MS1 predicts that Sn-site Bi in intermetallic Sr4HgSn2 (space group #166) (1 out of 8) has a calculated E_gap (HOMO-LUMO) of 0.000 eV.
HSE06+D3(BJ) gives P substituting for S (site 3 of 4) in WSnS4 (space group P-3m1) (1 in 24) a calculated E_gap (HOMO-LUMO) of 0.000 eV.
DFT (LDA) gives neutral antisite Bi on the Te sublattice in Bi1 La2 Sb1 Te2 (space group #115) (supercell size: 24 atoms) a calculated E_gap (HOMO-LUMO) of 0.000 eV.
HSE06+D3(BJ) predicts that a neutral Se-on-Ga antisite (site 1 of 4) in Ga4TeSe3 (space group P21/m) (32-atom cell) has a calculated E_gap (HOMO-LUMO) of 0.722 eV, a total magnetization of the cell of 1 μ_B and a max. atomic spin moment ms of 0.391 μ_B.
HSEsol gives the yttrium oxide YO (space group #166) a calculated E_gap (HOMO-LUMO) of 0.036 eV.
r2SCAN+D3(BJ) gives a neutral vacant C site in C1 Ge2 Sn1 (space group #187) (supercell size: 32 atoms) a calculated E_gap (HOMO-LUMO) of 0.000 eV.
HISS gives CsRb2IrO4 (space group I-4m2) a calculated E_gap (HOMO-LUMO) of 2.358 eV and a max. atomic spin moment ms of 0.852 μ_B.
HISS gives S1 Sb3 Te2 (space group #164) (remark: doubtful: the k-points may have missed a band edge, or a crossing of bands) a calculated E_gap (HOMO-LUMO) of 0.144 eV.
PBEsol+D3(BJ) predicts that neutral antisite P on the Ga sublattice (site 3 of 3) in Al5 Ga3 N7 P1 (space group #156) (supercell size: 48 atoms) has a calculated E_gap (HOMO-LUMO) of 0.000 eV.
DFT-PBEsol gives Se-site Te (site 1 of 4) in Pb7 S3 Se4 (space group #8) (1 out of 12) a calculated E_gap (HOMO-LUMO) of 0.179 eV.
HISS+SOC predicts that a neutral vacant Se site (site 1 of 3) in a sheet of Hf2 Pt3 S7 Se3 (supercell size: 30 atoms) has a calculated E_gap (HOMO-LUMO) of 1.487 eV.
DFT-PBEsol predicts that a neutral K interstitial in K5PdO2Br (space group P4/mmm) (36-atom cell) has a calculated E_gap (HOMO-LUMO) of 0.000 eV.
DFT-PBEsol predicts that Co-site Zn in a sheet of cobalt aluminum chloride CoAlCl6 (1 out of 4) has a calculated E_gap (HOMO-LUMO) of 0.000 eV.
DFT (LDA) predicts that Mg-site Al in antifluorite Mg2Ge (1 out of 32) has a calculated E_gap (HOMO-LUMO) of 0.000 eV.
HSE06+D3(BJ) predicts that S-site P (site 3 of 3) in Pt1 S3 Se1 Ti1 (space group #156) (1 out of 12) has a calculated E_gap (HOMO-LUMO) of 0.000 eV.
DFT (LDA) gives Cl-site Se in Cl2 Si1 Sr3 (space group #12) (1 out of 10) a calculated E_gap (HOMO-LUMO) of 0.000 eV.
DD-r2SCANH predicts that a neutral O vacancy (2-fold site) in BaTl2Cr2O8 (space group R-3m) (26-atom cell) has a calculated E_gap (HOMO-LUMO) of 3.366 eV, a total magnetization of the cell of 2 μ_B and a max. atomic spin moment ms of 1.542 μ_B.
r2SCAN50 predicts that a neutral vacant Ag site (4-fold site) in silver cobalt aluminum fluoride Ag2CoAlF7 (space group #74) (supercell size: 44 atoms) has a calculated E_gap (HOMO-LUMO) of 4.289 eV, a total magnetization of the cell of 13 μ_B and a max. atomic spin moment ms of 3.562 μ_B.
DFT-HSE06 gives stannite Cu2CdSnSe4 (space group I-42m) a calculated E_gap (HOMO-LUMO) of 0.608 eV.
DFT (LDA) gives W-site Cr (next to 6 Te) in S1 Te3 W2 (space group #164) (1 out of 12) a calculated E_gap (HOMO-LUMO) of 0.000 eV.
SCAN+rVV10 gives a neutral vacant In site (site 1 of 4) in indium aluminum antimonide In4Al3Sb7 (space group #8) (supercell size: 42 atoms) (remark: doubtful: the moment doesn't fit the electron count, so bands are partly filled on this k-mesh) a calculated E_gap (HOMO-LUMO) of 0.000 eV.
mBJ gives zinc-blende HgSe (space group #216) a calculated E_gap (HOMO-LUMO) of 0.029 eV.
HISS predicts that Te-site Se (site 1 of 3) in Sb4 Te3 (space group #166) (with 16.7% selenium) has a calculated E_gap (HOMO-LUMO) of 0.180 eV.
DFT-HSE06 predicts that S-site As (next to 1 Ag, 2 Y and 1 Zr) in yttrium silver zirconium sulfide YAgZrS4 (space group #74) (1 out of 16) has a calculated E_gap (HOMO-LUMO) of 0.000 eV.
DFT-HSE06 predicts that Ru substituting for Si (site 1 of 2) in kyanite (Al2SiO5) (space group P-1) (1 in 4) has a calculated E_gap (HOMO-LUMO) of 2.857 eV.
DFT (LDA) predicts that a neutral vacant F site in F1 O1 P1 (space group #4) (supercell size: 36 atoms) has a calculated E_gap (HOMO-LUMO) of 0.970 eV.
DD-r2SCANH predicts that I-site Se in Al1 H6 I1 O4 (space group #15) (1 out of 4) has a calculated E_gap (HOMO-LUMO) of 3.973 eV, a total magnetization of the cell of 1 μ_B and a max. atomic spin moment ms of 0.531 μ_B.
PBEsol+D3(BJ) gives a neutral vacant H site (site 3 of 5) in C6NH6Br3 (space group #11) (supercell size: 32 atoms) a calculated E_gap (HOMO-LUMO) of 1.447 eV.
vdW-DF3-opt1 gives Te-site S (next to 2 Cd and 2 Hg) in cadmium mercury telluride Cd5Hg3Te8 (space group #81) (with 12.5% sulfur) a calculated E_gap (HOMO-LUMO) of 0.019 eV.
HISS predicts that S-site P in strontium sulfide SrS2 (space group #15) (1 out of 16) has a calculated E_gap (HOMO-LUMO) of 1.511 eV, a total magnetization of the cell of 1 μ_B and a max. atomic spin moment ms of 0.312 μ_B.
DFT-HSE06 gives Si substituting for O in GdVO4 (space group I41/amd) (1 in 24) a calculated E_gap (HOMO-LUMO) of 1.401 eV, a total magnetization of the cell of 44 μ_B and a max. atomic spin moment ms of 6.953 μ_B.
GAM gives Mn-site In (site 2 of 2) in Mn1 Sb2 Te4 (space group #2) (1 out of 4) (remark: not the ground state; doubtful: the moment doesn't fit the electron count, so bands are partly filled on this k-mesh) a calculated E_gap (HOMO-LUMO) of 0.000 eV.